Calculated properties

| Crystal | Symmetry | System | Functional | Result |
|---|---|---|---|---|
| Ge4S3Se | Cmmm | - | PET-OMat-S (machine-learned potential) | lowest optical phonon at the zone centre (negative if imaginary) -129.6 cm⁻¹ |
| Cu2InAlO4 | P-3m1 | on the lattice of Cu2GaAlO4 | GGA-PBE | lowest optical phonon at the zone centre (negative if imaginary) 25.39 cm⁻¹; mean electronic relative permittivity 5.666 |
| Al4PAs2Sb | Pmm2 | - | GFN1-xTB (tight binding) | lowest optical phonon at the zone centre (negative if imaginary) -30.14 cm⁻¹ |
| Hg2O | #224 | - | DFT-LDA | lowest optical phonon at the zone centre (negative if imaginary) -170.3 cm⁻¹ |
| Si9Ge3N16 | #1 | -0.5% (100) biaxial strain | r2SCAN meta-GGA | lowest optical phonon at the zone centre (negative if imaginary) 158.8 cm⁻¹; mean electronic relative permittivity 4.185; long-wavelength refractive index (mean over directions) 2.046 |
| AsGa3N4 | #156 | using the InGa3N4 cell parameters | GGA-PBEsol | lowest optical phonon at the zone centre (negative if imaginary) -36.18 cm⁻¹ |
| AgMnO2 | #63 | - | MACE-MPA-0 (machine-learned potential) | lowest optical phonon at the zone centre (negative if imaginary) 43.25 cm⁻¹ |
| GeP2Se4 | #119 | - | MACE-MPA-0 (machine-learned potential) | lowest optical phonon at the zone centre (negative if imaginary) -236.7 cm⁻¹ |
| Cd2BeS2Se | #156 | - | PET-OMat-S (machine-learned potential) | lowest optical phonon at the zone centre (negative if imaginary) 37.31 cm⁻¹ |
| SiGe | #51 | at a pressure of 3 GPa | SevenNet-l3i5 (machine-learned potential) | lowest optical phonon at the zone centre (negative if imaginary) 111.0 cm⁻¹ |
| Al2PBi | #166 | - | GGA-PBEsol | lowest optical phonon at the zone centre (negative if imaginary) 84.06 cm⁻¹ |
| LaYAl2O6 | #155 | -0.5% (0001) biaxial strain | GGA-PBE | lowest optical phonon at the zone centre (negative if imaginary) -88.59 cm⁻¹; mean electronic relative permittivity 4.463; long-wavelength refractive index (mean over directions) 2.112; birefringence (extraordinary less ordinary index) -0.034 |
| AlB5P6 | #187 | - | PBE+D3(BJ) | lowest optical phonon at the zone centre (negative if imaginary) -433.5 cm⁻¹ |
| Cs2PbF6 | Fm-3m | - | GGA-PBE | lowest optical phonon at the zone centre (negative if imaginary) -26.47 cm⁻¹; mean electronic relative permittivity 2.138; long-wavelength refractive index (mean over directions) 1.462; birefringence (extraordinary less ordinary index) 0.000 |
| hexagonal InN | - | - | r²SCAN+D3(BJ) | lowest optical phonon at the zone centre (negative if imaginary) 86.45 cm⁻¹ |
| tetradymite-type Sb2SeTe2 | R-3m | +1.6% biaxial strain in the (0001) plane, other dimensions held | PET-OMat-S+D3(BJ) (machine-learned potential) | lowest optical phonon at the zone centre (negative if imaginary) 41.63 cm⁻¹ |